Simulation summary

DD-r2SCAN run on monoclinic hafnium dioxide [P21/c, monoclinic], sulfur replacing oxygen (S(O)), 3-fold Hf-coordinated O site, mean distance 2.08 Å, total magnetic moment 0 μB for q = +2 and 1 μB for q = +1 (remark: it has rearranged away from the named sites; a lower electronic state was found; one charge is never the lowest (negative U); such values missed their lab check) finished: emission FWHM at 0 K for electron capture in charge state +2 = 0.60 eV
DFT-r2SCAN run on beta-trisilicon tetranitride [P63/m, hexagonal], magnesium replacing silicon (Mg(Si)), spin-polarized, total moment 2 μB at charge state 0 and 1 μB at charge state -1 (remark: depends on the cell's size; such values missed their lab check) finished: emission FWHM at 0 K for electron capture in charge state 0 = 0.42 eV
DFT-HSE06 run on 4H-carborundum, rhenium replacing silicon (Re(Si)), at the h site of Si, total magnetic moment 1 μ_B for q = 0 and 0 μ_B for q = -1 (remark: such values missed their lab check) finished: emission bandwidth at 0 K for hole capture by a center of charge -1 = 0.31 eV